Simulation summary

We ran r2SCAN+rVV10 on individual Pd atom on free-standing graphene with a pore-6 defect (six atoms of one ring removed) and 6 O substitutionals on the rim sites (at the saddle point for penetration through the sheet) and found that its out-of-plane distance from the centre plane of the sheet is 2.02 Å, its q_Bader(Pd) is 0.12 e, its Hirshfeld-partitioned spin magnetization on Pd is 0.00 μ_B, its M_tot is 0 μ_B, its shortest Pd–O distance d_min is 2.24 Å and its energy required to deform the sheet is 0.02 eV.